HSE predicts that Al₆Co₂Ni₃Ru [P2/m] has a density of states within about 0.4 eV of the Fermi level of 0.269 states/eV per atom, a spin polarisation near the Fermi level of 7.22 % and a largest spin moment on one atom of 1.211 μB.